First-principles data

Compound & Space group & System & Method & Remark & Result \\
\hline
CoAl2 & - & (001)-oriented slab, ~8 Å thick, outermost Al replaced by Ga & r²SCAN & - & DOS within ~0.2 eV of EF 0.293 states/eV per atom; spin polarisation in the vicinity of the Fermi level 43.60 %; max. atomic spin moment ms 1.216 μB \\
Zr2CO(10-10) slab & No. 166 & film thickness 5.7 Å & LDA & - & DOS within ~0.2 eV of EF 0.602 states/eV per atom \\
chromium(III) tantalate & No. 65 & - & GGA-PBEsol & - & DOS within ~0.2 eV of EF 0.125 states/eV per atom; spin polarisation in the vicinity of the Fermi level 96.56 %; max. atomic spin moment ms 2.740 μB \\
Pt2Al3 & P-3m1 & - & GGA-PBE & - & DOS within ~0.2 eV of EF 0.177 states/eV per atom \\
elemental sulfur(001) slab & No. 65 & film thickness 7.7 Å & r²SCAN & - & DOS within ~0.2 eV of EF 0.449 states/eV per atom \\
PdPtSbBi(11-20) slab & No. 156 & film thickness 6.3 Å & BLYP & - & DOS within ~0.2 eV of EF 0.519 states/eV per atom \\
Ru2Rh(001) slab & No. 63 & film thickness 4.3 Å & GGA-PBEsol & - & DOS within ~0.2 eV of EF 1.461 states/eV per atom \\
Ag2NiSn(100) slab & No. 31 & film thickness 9.1 Å & vdW-DF-C09 & doubtful & DOS within ~0.2 eV of EF 0.557 states/eV per atom \\